AuCuSn2 (Imm2), -0.5% uniaxial strain along [010] by PBEsol => a-axis lattice constant 4.279 Å, b 10.44 Å, c-axis length 7.309 Å, volumetric mass density 10.13 g/cc, average nearest-neighbour interatomic distance 2.634 Å, shortest bond length from Cu to its first coordination sphere 2.458 Å
TaNbS4 (P-3m1), -1.2% uniaxial strain along [1-100] by PBE+D3(BJ) => a-axis lattice constant 3.296 Å, c-axis length 23.05 Å, volumetric mass density 6.112 g/cc, average nearest-neighbour interatomic distance 2.461 Å, shortest bond length from Nb to its first coordination sphere 2.461 Å, largest Nb–ligand distance in the first coordination shell 2.467 Å
cubic PbZrO3 (Pm-3m) by PBE => a-axis lattice constant 4.190 Å, volumetric mass density 7.822 g/cc, average nearest-neighbour interatomic distance 2.268 Å; vs expt.: a = 4.161 Å (cubic perovskite, 520 K), density 7.9826 g/cm³ (cubic perovskite, 520 K, X-ray density from lattice constant)
AlCu2InO4 (P-3m1), -2.4% (0001) biaxial strain by PBEsol => a-axis lattice constant 2.994 Å, c-axis length 11.72 Å, volumetric mass density 6.078 g/cc, average nearest-neighbour interatomic distance 1.899 Å, largest Cu–ligand distance in the first coordination shell 1.859 Å, out-of-plane strain ε⊥ for the (0001) orientation 1.186 %
Pb2STe (P4/mmm) by PBEsol => a-axis lattice constant 4.389 Å, c-axis length 6.210 Å, volumetric mass density 7.969 g/cc, average nearest-neighbour interatomic distance 3.103 Å
YMn3Fe4O12 (Immm) by PBE+U => a-axis lattice constant 7.510 Å, b 7.518 Å, c-axis length 7.531 Å
W5MoN6 (Imm2) by r2SCAN => a-axis lattice constant 2.854 Å, b 17.42 Å, c-axis length 5.008 Å, volumetric mass density 14.66 g/cc, average nearest-neighbour interatomic distance 2.150 Å, shortest bond length from Mo to its first coordination sphere 2.203 Å
HfGeZrTiO8 (I-4), +2.4% biaxial strain in the (001) plane by r2SCAN => a-axis lattice constant 5.026 Å, c-axis length 10.29 Å, volumetric mass density 6.621 g/cc, average nearest-neighbour interatomic distance 1.890 Å, shortest bond length from Ti to its first coordination sphere 1.874 Å, largest Ti–ligand distance in the first coordination shell 1.874 Å
CuCoMnGe2 (Pmma) by PBE => a-axis lattice constant 5.037 Å, b 3.969 Å, c-axis length 6.770 Å
La3Ti2N3O4 (I-4m2) by PBE => a-axis lattice constant 3.946 Å, c-axis length 20.78 Å, volumetric mass density 6.346 g/cc, average nearest-neighbour interatomic distance 2.156 Å, shortest bond length from Ti to its first coordination sphere 1.930 Å, largest Ti–ligand distance in the first coordination shell 1.990 Å
Al2TeS (Fmmm), external pressure of 2 GPa by r2SCAN => a-axis lattice constant 6.211 Å, b 10.90 Å, c-axis length 11.35 Å, volumetric mass density 3.693 g/cc, average nearest-neighbour interatomic distance 2.553 Å, shortest bond length from S to its first coordination sphere 2.248 Å
NbSe2, nanosheet by LDA => a-axis lattice constant 3.399 Å, average nearest-neighbour interatomic distance 2.574 Å, thickness d from the bottommost to the topmost atom 3.332 Å, shortest bond length from Se to its first coordination sphere 2.574 Å, largest Se–ligand distance in the first coordination shell 2.574 Å